With r2SCAN meta-GGA, we obtain for monoclinic ZrTeO$_5$ (C2/c) an optical dielectric constant of 4.26, an ε$_{ion}$ of 12.3, an index of refraction of 2.06, a birefringence magnitude of 0.170, a reflectivity below the band gap of 0.121 and an electronic polarizability α$_e$ of 11.0 Å³ per formula unit.